Computed values

Al3 Os2 [I4/mmm], unsupported (110) film with a thickness of 1.32 nm, made, 6-atomic-layer film with current flowing along [1-10] at 300 K by PBEsol + non-self-consistent spin-orbit coupling on rescaled r2SCAN geometries (remark: not checked against measurements) => ballistic electrical conductance per unit width with a rigid -0.2 eV shift of the Fermi level 8.62 G₀/nm, ballistic electrical conductance per unit width with a rigid -0.1 eV shift of the Fermi level 9.30 G₀/nm, ballistic electrical conductance per unit width with a rigid +0.1 eV shift of the Fermi level 7.20 G₀/nm, ballistic electrical conductance per unit width with a rigid +0.2 eV shift of the Fermi level 5.63 G₀/nm
Al2Sc [Fd-3m], free-standing 0.5 nm thick (100) film, 5 atomic layers, both faces Al-terminated, 300 K, current along the less conductive in-plane <110> axis by DFT (r2SCAN) (remark: not checked against measurements) => ballistic electrical conductance per unit width with a rigid -0.2 eV shift of the Fermi level 3.92 G₀/nm, ballistic electrical conductance per unit width with a rigid -0.1 eV shift of the Fermi level 3.44 G₀/nm, ballistic electrical conductance per unit width with a rigid +0.1 eV shift of the Fermi level 1.99 G₀/nm, ballistic electrical conductance per unit width with a rigid +0.2 eV shift of the Fermi level 2.04 G₀/nm